Calculated properties

the gas-phase dissociation Sc(vinyl)3 → Sc(vinyl)2 + C2H3 was studied in PBE0-D3(BJ)//ωB97X-D3(BJ) (remark: not checked against measurements), where its bond dissociation energy (BDE) at 0 K equals 3.47 eV. the reaction NbF5(AsH3)(g) → NbF4(AsH3)(g) + F(g) was studied in CCSD(T)//ωB97X-D3(BJ) (remark: not checked against measurements), where its bond dissociation energy (BDE) at 0 K equals 5.37 eV. Within r²SCAN-D4//ωB97X-D3(BJ), Fe(CO)3(thf) → Fe(CO)3 + thf in the gas phase (thf: tetrahydrofuran) (remark: not checked against measurements) is found to have a bond dissociation energy (BDE) at 0 K of 1.14 eV. the gas-phase dissociation VCl3(SMe) → VCl2(SMe) + Cl was studied in CCSD(T)//ωB97X-D3(BJ) (remark: not checked against measurements; some of this molecule's thresholds have a large triples correction), where its bond dissociation energy (BDE) at 0 K equals 3.58 eV. the gas-phase dissociation V(vinyl)4 → V(vinyl)3 + C2H3 was studied in r²SCAN-D4//ωB97X-D3(BJ) (remark: not checked against measurements), where its bond dissociation energy (BDE) at 0 K equals 2.22 eV. Within CCSD(T)//ωB97X-D3(BJ), the gas-phase dissociation GeCl3(OMe) → GeCl3 + OCH3 (remark: not checked against measurements) is found to have a bond dissociation energy (BDE) at 0 K of 3.82 eV. the gas-phase dissociation RhCp(CO)(thf) → RhCp(thf) + CO (thf: tetrahydrofuran) was studied in B2GP-PLYP-D3(BJ)//ωB97X-D3(BJ) (remark: not checked against measurements), where its bond dissociation energy (BDE) at 0 K equals 2.54 eV. Within ωB97M-V//ωB97X-D3(BJ), the gas-phase dissociation Cu(nacnac)(N2) → Cu(N2) + nacnac (nacnac: N,N'-dimethyl-2,4-pentanediiminato) (remark: not checked against measurements; a ligand is only loosely held, with no true bond) is found to have a bond dissociation energy (BDE) at 0 K of 3.96 eV. the gas-phase dissociation ScCl3(NMe3) → ScCl3 + NMe3 was studied in PBE0-D3(BJ)//ωB97X-D3(BJ) (remark: not checked against measurements), where its bond dissociation energy (BDE) at 0 K equals 1.82 eV. the gas-phase dissociation SeMe(OSiMe3) → Se(OSiMe3) + CH3 was studied in CCSD(T)//ωB97X-D3(BJ) (remark: not checked against measurements), where its bond dissociation energy (BDE) at 0 K equals 2.57 eV. the gas-phase dissociation InMe2(tBu) → InMe2 + tBu was studied in CCSD(T)//ωB97X-D3(BJ) (remark: not checked against measurements), where its bond dissociation energy (BDE) at 0 K equals 2.30 eV. the gas-phase dissociation Zr(NHtBu)(OMe)3 → Zr(NHtBu)(OMe)2 + OCH3 was studied in PBE0-D3(BJ)//ωB97X-D3(BJ) (remark: not checked against measurements), where its bond dissociation energy (BDE) at 0 K equals 4.65 eV. the gas-phase dissociation TePhCl → TeCl + Ph was studied in r²SCAN-D4//ωB97X-D3(BJ) (remark: not checked against measurements), where its bond dissociation energy (BDE) at 0 K equals 2.49 eV. Within B2GP-PLYP-D3(BJ)//ωB97X-D3(BJ), the reaction SbH2(NiPr2)(g) → SbH(NiPr2)(g) + H(g) (remark: not checked against measurements) is found to have a bond dissociation energy (BDE) at 0 K of 2.50 eV. Within PBE0-D3(BJ)//ωB97X-D3(BJ), the gas-phase dissociation Nb(tBu)Cl4 → Nb(tBu)Cl3 + Cl (remark: not checked against measurements) is found to have a bond dissociation energy (BDE) at 0 K of 2.88 eV. Within CCSD(T)//ωB97X-D3(BJ), the gas-phase dissociation SnH2(NMe2)2 → SnH(NMe2)2 + H (remark: not checked against measurements) is found to have a bond dissociation energy (BDE) at 0 K of 2.99 eV.